First-principles data

compound & case & method & remark & O vacancy filling energy relative to ½Cl2 (q = 0 empty, q = +1 filled, EF at the CBM, negative if exothermic) [eV] & O vacancy filling energy relative to ½Cl2 (q = +2 empty, q = +1 filled, EF at the CBM, negative if exothermic) [eV] \\
\hline
O-site Cl dopant in a-InGaZnO4 & O site originally coordinated by Zn (1.97 Å) and three In (2.06, 2.20 and 2.21 Å) & HSE06 (relaxed in HSE06) & a learned potential made the glass; not checked against measurements; one site in one model & -1.05 & -1.57 \\